First-principles data

## Ag6Cu (R-3)
vdW-DF3-opt1 results
volume: 16.2 Å³/atom

## SnWS4 (P-4m2), on the lattice of TiSnS4
r2SCAN meta-GGA results
density of states within about 0.4 eV of the Fermi level: 0.314 states/eV per atom